Calculated properties

formula	space group	theory	remark	result
orthorhombic Pu₂ZnCuO₈	Cmmm	r2SCAN+U	-	energy above hull 143 meV/atom; density 8.46 g/cm³
rhombohedral Zr₄AmCe₃O₁₄	R3̄m	r2SCAN+U	One compound that might be among its lowest competing phases, Ce5Am11O24 (structure by analogy, space group P1, with 40 atoms in its primitive cell), went uncalculated, so the energy above the hull may be too low	energy above hull 0.0 meV/atom